Computed values

According to r2SCAN, Mn2Pd6B [Fm-3m] has a formation enthalpy of -0.45 eV atom⁻¹.